Calculated properties

compound & space group & theory & result \\
\hline
LiH4IO6·H2O & P-1 & r2SCAN+rVV10 shifted to the HSE06 gap & direct optical absorption onset E_onset at 1 μm⁻¹ 5.24 eV; computed absorption onset relative to the band gap 0.54 eV; direct optical absorption onset E_onset at 10 μm⁻¹ 5.83 eV; linear absorption coefficient (direct transitions, 589 nm) 0.00 per μm; theoretical maximum power conversion efficiency of a 0.5 μm thick solar cell from direct absorption 0.0 % \\
Al3Ca10O50Si10Ta3Ti4 & P-1 & r2SCAN & energy separation between the two highest valence bands 0.01 eV \\
AlIn4Sr5 & P4/mmm & r2SCAN & occupation n_5s per In atom 1.6; DOS-weighted average of E − E_F over occupied In 5s states -5.17 eV; occupation n_5p per In atom 2.6; DOS-weighted average of E − E_F over occupied In 5p states -1.21 eV; occupation n_3p per Al atom 2.6; DOS-weighted average of E − E_F over occupied Al 3p states -1.13 eV \\
Ba3SnS5 & I4/mcm & HSE06 & computed min. direct gap 2.68 eV; computed E_g (with SOC) 2.69 eV; computed minimum vertical band gap in the presence of SOC 2.69 eV \\
LaMgAg2 & R-3m & r2SCAN & width of the hyperbolic region 0.00 eV; interband ε_2 averaged over 800–2500 nm 22 \\
Y4Cu2AuSb8 & I-42m & r2SCAN & imaginary part of the interband dielectric function at 3 eV 16; imaginary part of the interband dielectric function at 5 eV 7.8 \\
Na5O5Ru & C2/m & r2SCAN & ΔE_hull 60 meV per atom; energy of cohesion 3.82 eV per atom; mass per unit volume 3.57 g/cm³ \\
AgAu2Nb & P4/mmm & r2SCAN & volume per atom 17.4 Å³ per atom \\
HfSiV & I4/mmm & r2SCAN & net spin moment 0.00 Bohr magnetons per atom \\
AgCeRbS3 & Cmcm & r2SCAN+rVV10 & electric field gradient V_zz at Ce 7.73 ×10²¹ V/m²; Ce quadrupolar asymmetry parameter η_Q 0.91 \\
LaMg4Rh2 & P4_2/mnm & r2SCAN & ε′(633 nm) -9.5; imaginary relative permittivity (2nk) at 633 nm 18 \\
CCo2Ga2Ni4 & P4/mmm & r2SCAN & ħω_p 1.42 eV; Fermi velocity v_F (rms) 2.03 ×10⁵ m/s; ρ_0λ product 51.2 ×10⁻¹⁶ Ω m²; smallest principal plasma frequency 1.41 eV; ħω_p (max) 1.45 eV; resistivity × MFP along the best axis 50.7 ×10⁻¹⁶ Ω m² \\
Na3Pa2Te6Tl & C2/m & r2SCAN+rVV10 & formation energy per atom -1.01 eV per atom \\
ErBiO4 & C2/c & r2SCAN & energy separation between the two highest valence bands 0.17 eV \\
La3IrAg & P-1 & r2SCAN & occupation n_5d per La atom 2.2; DOS-weighted average of E − E_F over occupied La 5d states -1.84 eV; occupation n_4f per La atom 0.2; DOS-weighted average of E − E_F over occupied La 4f states -1.97 eV; occupation n_5d per Ir atom 7.9; DOS-weighted average of E − E_F over occupied Ir 5d states -2.88 eV \\
Cs2KO3Tl & C2/m & r2SCAN+rVV10 & electric field gradient V_zz at K 3.03 ×10²¹ V/m²; K quadrupolar asymmetry parameter η_Q 0.78; unsigned quadrupole coupling constant (QCC) of K 4.42 MHz; highest NQR transition frequency for K 2.42 MHz; electric field gradient V_zz at Tl 30.9 ×10²¹ V/m²; Tl quadrupolar asymmetry parameter η_Q 0.29 \\
RbKCo2Br6 & C2/c & r2SCAN+U+rVV10 & ΔE_hull 47 meV per atom; mass per unit volume 3.56 g/cm³ \\
Co4Rh & I4/m & r2SCAN & first-neighbor distance r(Co–Co) 2.42 Å; minimum cobalt–rhodium bond distance d_min 2.57 Å \\
LuPtAs & P63/mmc & r2SCAN & mean Bader effective charge Q_B of Lu 1.82 e; mean Bader effective charge Q_B of Pt -1.19 e; mean Bader effective charge Q_B of As -0.63 e \\
As3Ca2GeIr4 & P-4m2 & r2SCAN & imaginary part of the interband dielectric function at 3 eV 9.3; imaginary part of the interband dielectric function at 5 eV 6.5 \\
CuNiZn5 & P4/mmm & r2SCAN & formation energy per atom -0.06 eV per atom \\
HfPS & Immm & r2SCAN & bare Drude plasma energy 1.88 eV; minimum principal-axis bare plasma energy ħω_p,min 0.82 eV; energy of the lowest plasmon mode 20.75 eV; solar absorptance of an opaque sample 62 %; visible light transmission (VLT) through a 10 nm film 47 %; width of the hyperbolic region 0.33 eV \\
Cs2HgNp3S8 & R3m & r2SCAN+rVV10 & saturation magnetisation μ_0M_s 0.18 T; P(E_F) 100 % \\
F7LaZr & P2_1 & r2SCAN shifted to the HSE06 gap & static refractive index n(0) 1.47; optical dielectric constant 2.16; refractive index at 589 nm 1.48; Δn (long-wavelength limit) 0.012; birefringence Δn at 589 nm 0.013; ν_d 78 \\